DFT results

[HSE06] monoclinic HfO2 (P21/c), Mo interstitial defect, charge +1, spin 1/2, about C1 symmetry, nucleus: Mo with 6 O at 2.10 to 2.23 Å and 3 Hf at 2.58 to 2.70 Å, part of the defect and with the most spin (remark: transition-metal guests' couplings missed their lab check; the orbital term is left out, and may be large): ⁹⁵Mo hyperfine A-tensor eigenvalue with the smallest absolute value = -3.82 MHz, principal value of A(⁹⁵Mo) second largest in magnitude = -20.5 MHz, principal value of A(⁹⁵Mo) largest in magnitude = -71.8 MHz, ⁹⁵Mo Fermi-contact coupling A_FC (core-polarization part) = 13.7 MHz